DFT results

Within DD-PBE0 on HSE06 geometries, the scandium–chlorine complex (Sc(Zr)–Cl(O)) in m-zirconium(IV) oxide (charge -1, spin 1/2, on the O site with 3 Zr at a mean 2.09 Å, about C1 symmetry, nucleus: Zr with 7 O at 2.07 to 2.28 Å, 3.14 Å from the atom with the most spin) (remark: hardly checked against measurements for such a metal; much of the isotropic part may be the PAW potential's error; the isotropic part is numerically unsure by about 3 MHz; the orbital term is left out, and may be large; the isotropic part lacks core polarization) is found to have an isotropic ⁹¹Zr hyperfine coupling a of 30.5 MHz.